- CaPb4Te2Se3 (Cm, no. 8): PBEsol energy of mixing from CaPb4Te5 and CaPb4Se5 in the I4/m structure 20.83 meV/atom